{"compound": "La1 Pt2 Si2", "space_group": "P4/nmm, no. 129", "method": "r²SCAN, harmonic", "r2SCAN wavenumber of the lowest Γ-point optical phonon (negative when imaginary) [cm⁻¹]": 56, "highest zone-centre mode frequency from r²SCAN, neglecting LO–TO splitting [cm⁻¹]": 342, "minimum r2SCAN phonon frequency at cell-doubling zone-boundary points (negative if imaginary) [cm⁻¹]": 26, "phonon ω_min (r2SCAN, negative if imaginary, else 0) [cm⁻¹]": 0, "upper limit of the r2SCAN phonon spectrum [cm⁻¹]": 351, "first moment of the normalized r2SCAN phonon density of states [cm⁻¹]": 175}